First-principles data

the bond scission of adsorbed CH3CH2C that gives CH3CHC* and H* on rhodium (100) was studied in optB88-vdW//rev-vdW-DF2 (remark: not checked against measurements), where its ΔE of reaction with adsorbates at infinite separation equals 0.09 eV.
The (Mg_Ga + F_N) complex in GaN (charge 0, spin 1/2, about C1 symmetry, nucleus: Ga with 3 N at 1.95 to 1.96 Å, with the most spin) was studied in PBEsol on HSE06 geometries (remark: this charge is never the stable one), where its CQ(⁶⁹Ga) equals 32.0 MHz and its net spin within the atom's Voronoi cell equals 0.334 electrons.
Zn migration by the interstitial mechanism in MoP in P-6m2 was studied in DFT (r2SCAN) (remark: not checked against measurements), where its migration barrier in all three dimensions equals 1.70 eV and its highest saddle-point energy along the Zn diffusion path relative to bulk Zn equals 6.17 eV.
Within one-shot HSE06 on r²SCAN+rVV10 orbitals and geometries, a substrate-free ZrO2 film 6 cation layers thick, cut parallel to the (-111) plane of the monoclinic P21/c crystal (2 × H2O on each surface, 1 Sr replacing Zr with 1 O vacancy per 44 Å², dopants in cation layer 1) (remark: not checked against measurements; includes a lasting rearrangement of the host; sensitive to the arrangement of H; the k-mesh can miss a band edge) is found to have a dopant-side surface ionization potential of 6.53 eV, an ionization energy at the surface far from the dopants of 7.37 eV, an EA (surface nearest the dopants) of 1.14 eV, an electron affinity (E_vac − EC), far face of 1.98 eV and a computed energy band gap (counting any surface states) of 5.39 eV.
An ordered monolayer of the phosphonic acid C6H7O3P (R-PO(OH)2 → RPO3H* + ½ H2, R = phenyl) on uncoated beta-Mo2N(001) (Γ = 3.69 molecules nm⁻², 2/cell) was studied in r²SCAN+rVV10 on rev-vdW-DF2 geometries (remark: not checked against measurements; r2SCAN+rVV10's magnetism here may be an artefact), where its φ (uncoated substrate) equals 3.80 eV.
Within PBEsol on HSE06 geometries, the (H_i + Ta_Hf) complex in HfO4Zr in No. 7 (polar orthorhombic phase, Hf and Zr in alternate (001) planes, charge -1, spin 1/2, about C1 symmetry, nucleus: O with 1 Hf at 2.09 Å, 1 H at 2.10 Å, 2 Zr at 2.10 to 2.43 Å and 1 Ta at 2.20 Å, 2.2 Å from the atom with the most spin) is found to have an isotropic hyperfine parameter a for ¹⁷O of 0.33 MHz, an axial component of the ¹⁷O hyperfine tensor, (A∥ − A_iso)/2 of -3.83 MHz, a ¹⁷O NQCC of -1.58 MHz and a net spin within the atom's Voronoi cell of 0.042 electrons.
Within rev-vdW-DF2, the band of the O-H stretch of hydrogen-bonded OH bonded to Ga and In (the lower in wavenumber of 2 such; one mode per cell) at the reacting site after the step O-H* + WF6 → O-WF5* + HF on amorphous InGaZnO4 with 6.9 OH per nm² (1.2 nm² cell) (remark: one small patch, and a learned potential made the glass; the product may have lower forms) is found to have a mean bond distance of the stretching bonds of 1.002 Å.
Within r²SCAN ΔSCF on r²SCAN+rVV10 geometries, a surface Ti atom (bonded to 8 Si, and to Cl of the adsorbate; 0.1 Å above the adsorbate-free surface's top heavy atom; one of 2 alike) beside reacted SOCl2 (split into S (on Si and Ti), O (on Si and Ti) and 2 × Cl (on Ti)) on TiSi2(001) (Strukturbericht C54, clean surface) (0.64 nm⁻² coverage) (remark: its lab check passed, but had no case like this; the thin slab distorts; the surface is metastable, as it has a lower form; other products may be lower) is found to have a Ti 2p3/2 relative binding energy (substrate line set to zero) of 0.87 eV, an initial-state contribution to the Ti 2p3/2 core-level shift relative to the substrate peak of 1.10 eV and a screening component of the substrate-referenced titanium 2p3/2 binding-energy shift of -0.23 eV.
Pt(CO)* → Pt* + CO* on the Pt(111) surface was studied in harmonic transition-state theory on r²SCAN+rVV10//rev-vdW-DF2 (remark: the same calculation in rev-vdW-DF2 missed its lab check on barriers), where its 200 °C forward rate constant, log10(k/s⁻¹) equals 7.4, its 300 °C forward rate constant, log10(k/s⁻¹) equals 8.3, its 400 °C forward rate constant, log10(k/s⁻¹) equals 9.0 and its log10 of the reverse rate constant in s⁻¹ at 300 °C, per site at unit coverages equals 10.3.
Within PBEsol on r²SCAN geometries, one additional Ir atom in an amorphous SiOₓ network with x = 1.75 (total cell charge 0, mean over cells of the lowest-energy site) (remark: not checked against measurements; the glass is a bond-switching model) is found to have an incorporation energy with respect to bulk Ir of 3.33 eV and a solution energy with a gas-phase Ir atom as reference of -5.04 eV.
polar orthorhombic Hf0.75Zr0.25O2 (space group 29) with cation-site Sc at 12.5% and compensating O vacancies on 3.12% of the O sublattice (fully relaxed, single Hf21Zr7Sc4O62 SQS) was studied in hybrid DFT (HSE06) (remark: not checked against measurements), where its K_VRH equals 203 GPa and its Hill-averaged shear modulus equals 92 GPa.
the aqueous cleavage of the Si-O bond of Si(OSiH3)F2-OSiH3 (a cluster model of SiO2) by HF2⁻ (no further explicit waters, etchant at 1 mol/L, an alternative to the lowest path found, associative path) was studied in ωB97M-V/SMD//B3LYP-D4 (remark: this method missed its lab check; rough, as a constrained structure stands in for a saddle; with so few waters the barrier may be far off), where its overall free-energy barrier ΔG‡ (25 °C, largest climb from the reactants or any earlier minimum) equals 68.8 kJ/mol.
Within r²SCAN+rVV10, the etch step (*O)3SiF + HF(g) + H2O(g) → (*O)2SiF2 + *OH + H2O(g) (HF breaking the Si-O back bond, with H2O as the proton's relay) on amorphous SiO2 with a surface F coverage of 4.1 nm⁻² (Si site, starting coordination 1 F (1.56 Å) + 3 O (1.61, 1.62, 1.64 Å), rupture of the 1.64 Å bond, lateral cell area 1.45 nm²) (remark: one patch of a glass that a learned potential made; one site of one small amorphous model; the surface is metastable, as it has a lower form; charges from the smooth valence density) is found to have a Bader effective charge of the reacting Si atom at the reaction's saddle point of 3.28 e and a Bader effective charge of the reacting F atom at the reaction's saddle point of -0.83 e.
the reaction CoCl2* + Al* → AlCl* + CoCl* on Al/Co-terminated CoAl(110) precovered with 14.3 Al per nm² (surface cell area 0.91 nm²) was studied in rev-vdW-DF2 (remark: this method missed its lab check on clean surfaces' barriers; an adsorbed state may be short-lived; it may split as it lands; the barrier may be too low, as DFT didn't follow the whole path; DFT didn't follow the whole path), where its activation energy relative to the separately adsorbed reactants equals 0.06 eV.
Mn_i in GaP (atoms exchanged with reservoirs of the pure elements) was studied in rev-vdW-DF2 with HSE06 band edges (remark: a lower state may be missing; not checked against measurements), where its formation energy with the Fermi level at midgap equals 2.34 eV and its stable charge state q at midgap EF equals 1 e.
Within PBEsol on HSE06 geometries, the (O_i + P_C) complex in 4H-CSi (4H polytype, charge 0, spin 1/2, on the quasi-cubic site of C, about C1 symmetry, nucleus: C with 4 Si at 1.84 to 1.89 Å, 1.87 Å from the atom with the most spin) (remark: this charge is never the stable one; probably depends on the cell's size; sensitive to the k-mesh) is found to have a net spin within the atom's Voronoi cell of 0.021 electrons.
Al(N(CH3)2)2(acac) adsorbed on Al-terminated Ni2Al3(10-11) (acac: acetylacetonate) was studied in RPBE//rev-vdW-DF2 (remark: the same calculation in rev-vdW-DF2 missed its lab check), where its chemisorption or physisorption energy (negative if bound) equals -1.21 eV and its energy of formation from Al(s), CH4(g), H2O(g), NH3(g) and H2(g) equals 7.66 eV.
Within HSE06-D3(BJ) on r²SCAN+rVV10 geometries, a PtSSe (S-Pt-Se from the bottom) on PtS2 bilayer sliding from AbC AbC to AbC BcA stacking (stacking listed bottom to top, anions in uppercase, layers strained to a common in-plane lattice constant) (remark: not checked against measurements) is found to have a change in the potential step ΔV = V(vacuum above) − V(vacuum below) of 14.1 mV and a switchable P_2D (half the absolute change in vertical dipole per area) of 0.063 pC/m.
The reaction P=O + H2 → P(H)-OH of one molecule with one P=O bond in borophosphosilicate glass (Si28B6P4O75, B:P:Si = 3:2:14) (reactive P=O bond of 1.45 Å, one chosen for a low product, attacked P bound to 4 O, double-bond O bound to 1 P) was studied in r²SCAN on r²SCAN+rVV10 geometries (remark: the same calculation in r2SCAN+rVV10 missed its lab check on reaction energies; the glass is a bond-switching model), where its ΔEr with respect to the isolated gas molecule and the empty glass host (exothermic if < 0) equals 0.40 eV.
Within r²SCAN+rVV10 on rescaled r²SCAN geometries, interstitial Cl in RuO2 in P42/mnm (Cl takes a site of O and pushes that atom out, under 1 bar each of HCl and H2, if no compound forms) (remark: not checked against measurements; run without spin, though r2SCAN would give the crystal moments) is found to have a log10 of the chlorine solubility (atoms per host atom) at 100 °C of -86.1, a log10 of the chlorine solubility (atoms per host atom) at 400 °C of -50.0 and a log10 of the chlorine solubility (atoms per host atom) at 800 °C of -33.2.
Within RPBE on r²SCAN geometries, Li_Ir in IrO2 in No. 136 (chemical potentials bounded by the elemental phases or spontaneous vacancy formation, competing compounds not considered) (remark: not checked against measurements) is found to have a dissolution energy of Li from bulk Li (Ir-rich) of -2.03 eV and a dissolution energy of Li from bulk Li (O-rich) of -3.86 eV.
Within hybrid DFT (HSE06), P21/c ZrO2 co-doped with 6.25% Y on the cation sublattice and 3.12% H on the anion sublattice (fully relaxed, single Zr30Y2O62H2 SQS) (remark: not checked against measurements) is found to have a shortest lattice parameter of the pseudocubic cell of 5.168 Å, a length of the middle pseudocubic axis of 5.199 Å and a longest edge of the pseudocubic cell of 5.338 Å.
the first TS on the Si–Ge cleavage pathway for F⁻ attack on the SiGe model cluster SiH2(GeH3)-GeH3 in aqueous solution (4 further explicit waters, etchant at 1 mol/L, associative path; at this point: Si-F forms) was studied in B3LYP-D4/C-PCM, where its Si–Ge distance to the leaving group equals 2.455 Å, its imaginary frequency magnitude equals 112 1/cm, its Si-F distance (forming bond) equals 2.199 Å and its angle between the incoming and leaving groups at the reaction center equals 176 °.
subsurface O_i beneath Si/Ti-terminated TiSi(210) (axes b < c < a, the most weakly bound atom of an adsorbed layer of 5.1 O atoms/nm² (5 per cell), with the others left on the surface, most stable site up to 2.15 Å deep) was studied in r²SCAN+rVV10 on rescaled rev-vdW-DF2 geometries (remark: the same calculation in rev-vdW-DF2 missed its lab check on pure metals), where its E − E(O on surface) equals 1.40 eV.
Within r²SCAN+rVV10, one HCl molecule in amorphous GeS2 (at one cell's lowest site, centred 3.18 Å from the nearest atom of the undisturbed glass, closest contact H to S 2.30 Å, at rest) (remark: a learned potential made the glass; for the intact gas, which may also react with the glass) is found to have a rigid-host harmonic ω_max of the guest of 2550 1/cm, a harmonic wavenumber ν̃ of the 2nd highest guest mode in a rigid glass matrix of 450 1/cm, a 3rd highest guest harmonic frequency in the frozen-host approximation of 350 1/cm, a 4th highest harmonic vibrational wavenumber of the guest in the rigid glass of 100 1/cm, a 5th highest harmonic vibrational wavenumber of the guest in the rigid glass of 80 1/cm and a 6th highest harmonic vibrational wavenumber of the guest in the rigid glass of 70 1/cm.
a bilayer of boron phosphide on WSSe (S-W-Se from the bottom) in AbA Cb stacking (stacking listed bottom to top, anions in uppercase, layers strained to a common in-plane lattice constant) was studied in HSE06-D3(BJ) on r²SCAN+rVV10 geometries (remark: not checked against measurements), where its out-of-plane potential difference (top minus bottom, in vacuum) equals 885.5 mV.
Within r²SCAN+rVV10, SiMe3(NHSiMe3) adsorbed on hydroxylated wurtzite ZnO(0001), with 5.6 bridging OH per nm² (coverage 0.92 per nm², intact) (remark: the slab has an unscreened polarization field; a bond of the surface opens) is found to have a shortest hydrogen bond donated by the adsorbate's N-H group, H···O distance of 1.89 Å and a largest Δr(N–H) upon adsorption of 0.025 Å.
Within HSE06 ΔSCF on r²SCAN geometries, a Zn atom (neighbours O at 1.90, 1.94, 1.96 and 2.00 Å; nearest metal Ga at 2.88 Å) in amorphous indium gallium zinc oxide with an atomic ratio of In:Ga:Zn = 1:4:1 (defect-free quenched configuration #6) (remark: not checked against measurements; a learned potential made the glass) is found to have a Zn 2p BE shift vs. mean Zn BE of the defect-free film of -0.07 eV.
Within r²SCAN+rVV10, the band of the rock of CH3 bonded to Si (the highest in wavenumber of 3 such; 3 modes per cell) at the reacting site after the step N-H* + SiMe3(NMe2) → N-SiMe3* + HNMe2 on β-Si3N4(10-10) with 4.5 NH2 and 4.5 NH per nm² (1.3 nm² cell) (remark: not checked against measurements; the product may have lower forms) is found to have an IR band intensity per simulation cell (electric field along the surface normal) of 50 km/mol.
a Ga vacancy near the interface of SiO2 on the polar faces of GaN (0.6 Å into the GaN from interface 1, the Ga face, (0001), of GaN against SiO2, at a site bonded to 3 N + 1 O) was studied in TASK (remark: one site in one model; a nearby site is lower; a lower state of another sort isn't counted; includes a wider rearrangement of the stack; the same calculation in HSE06 missed its lab check), where its effective U for charge state -2 equals 0.89 eV.
Within LC-ωPBE-D3(BJ)/SMD//B3LYP-D4, the oxidative attack of Br2 on the Al–As bond of the AlCl2(H2O)–AsH2 cluster model of AlAs in water (3 additional explicit water molecules, 1 M etchant, stepwise oxidation) (remark: this method missed its lab check; no saddle was found, so a constrained structure stands in for it; includes the metal's uptake of water; the metal may hold too few waters) is found to have a free energy of TS1 with respect to the isolated reactants, As-Br bond formation plus Br-Br rupture, 25 °C of 5.3 kJ/mol.
the aqueous equilibrium [Mn(C6H5N3)(H2O)5]²⁺ ⇌ [Mn(C6H4N3)(H2O)5]⁺ + H⁺ (ligand, in any protonation state: benzotriazole) was studied in ωB97M-V/C-PCM//B3LYP-D4 with no outer waters and a literature proton hydration energy (remark: the same calculation in ωB97M-V/SMD missed its lab check; a structure keeps a stray imaginary mode), where its pKa value at 25 °C equals 2.7.